DFT results

Q: What does DFT-r2SCAN give for Ag2FeMg (No. 129)?
A: The volume is 16.3 Å³ per atom.

Task: estimate the r2SCAN+U result for SrLaCuRuO6 (Pc).
Answer: energy lowering from the trial's own spin structure to the most stable one found, whether collinear or non-collinear 0.0 meV per magnetic atom, frozen-geometry noncollinear (NCL) energy gain 0.0 meV per magnetic atom, energy gain of noncollinear order over the lowest collinear state 0.0 meV per magnetic atom, noncoplanar stabilization energy relative to the most stable coplanar or collinear spin configuration 0.0 meV per magnetic atom, energy gain of the most stable spin configuration, collinear or otherwise, over ferromagnetic alignment 18 meV per magnetic atom and magnetization allowing for noncollinear spins 0.00 T

Q: What does DFT-r2SCAN give for ZnGeSiO5 (No. 146)?
A: The calculated band gap is 3.54 eV.

Q: What does DFT-r2SCAN give for Mg3CrSe4 (Pm-3m)?
A: The magnetization M is 0.50 μ_B/atom.